PBE predicts that ordered Zr0.5Ti0.5Si (space group P21/m) (remark: doubtful: it includes the strain energy of another functional's geometry) has a formation enthalpy of -0.82 eV per atom.